Simulation summary

SrAg<sub>2</sub>S<sub>2</sub> (space group I4<sub>1</sub>/amd, no. 141), -2% [110] uniaxial strain; M11-L; calculated lowest direct bandgap 2.333 eV
WCu<sub>2</sub>Ag (space group P4/mmm, no. 123); r2SCAN; in-plane ρλ product 8.343 10⁻¹⁶ Ω m²; bulk resistivity × MFP, c direction 16.86 10⁻¹⁶ Ω m²
SrCa<sub>2</sub>NSb (space group P4/mmm, no. 123); PBEsol (remark: doubtful: the gap is so narrow that the bands may be inverted); electron effective mass 0.13 m_0
Ba<sub>2</sub>CN<sub>2</sub>BrI (space group Cm, no. 8); SOGGA; minimum optical phonon frequency ω<sub>min</sub> at the Γ point (imaginary modes negative) 51.13 1/cm; average electronic part of the relative permittivity 3.730; direction-averaged n(0) 1.931
Cd<sub>4</sub>BiTeSBr (space group I-4m2, no. 119); r2SCAN; density of electronic states g(E) within roughly 0.2 eV on either side of the Fermi level 0.242 states/eV per atom
In<sub>2</sub>Ga<sub>3</sub>Al<sub>2</sub>As<sub>7</sub> (space group R3m, no. 160); PET-MAD-S 1.6 (machine-learned potential); minimum optical phonon frequency ω<sub>min</sub> at the Γ point (imaginary modes negative) 30.89 1/cm; average lattice thermal conductivity at room temperature 17.13 W m⁻¹ K⁻¹; lattice contribution to the thermal conductivity normal to the c axis at room temperature 20.35 W m⁻¹ K⁻¹; κ<sub>L</sub> along the c axis at room temperature 10.70 W m⁻¹ K⁻¹; isotopically pure lattice thermal conductivity κ<sub>pure</sub> at room temperature, averaged over x, y and z 17.29 W m⁻¹ K⁻¹
ordered Mg<sub>0.4</sub>Cd<sub>0.6</sub>Te (space group R3m, no. 160), under biaxial strain of -3% in the (10-10) plane; PET-OMat-S+D3(BJ) (machine-learned potential); energy relative to the unstrained structure 10.11 meV atom⁻¹; half-trace of the in-plane stress tensor (compression negative) -1.612 GPa
BaMoF6 (space group R-3m); r2SCAN; atomic volume 14.9 Å³ per atom